Calculated properties

| Formula | Symmetry | Functional | Nearest neighbours (Fe–Pd) [Å] | Nearest neighbours (Pd–Cu) [Å] |
|---|---|---|---|---|
| FePd2Cu | I4/mmm | r²SCAN | 2.63 | 2.63 |